| crystal | space group | method | remark | result |
|---|---|---|---|---|
| triclinic Nb<sub>3</sub>La<sub>3</sub>Ca<sub>2</sub>O<sub>14</sub> | P1 | DFT (r2SCAN) | - | density 5.40 g/cm³; energy above the convex hull of competing phases -4 meV per atom; cohesive energy 6.80 eV/atom |
| rhombohedral ReHo<sub>6</sub>O<sub>12</sub> | R-3 | DFT (r2SCAN) | 4f moments left out; the magnetic order is undecided | net magnetization 0.05 μB per atom |